Computed values

GAM predicts that a (010) film of YbPd2Si (about 10 Å thick) has a D(E) averaged from about 0.2 eV below to about 0.2 eV above EF of 0.565 states/eV per atom.
LDA predicts that rhombohedral SrPdGa2 (R-3m) has a D(E) averaged from about 0.2 eV below to about 0.2 eV above EF of 0.765 states/eV per atom and an average band velocity magnitude at EF of 4.779 10⁵ m/s.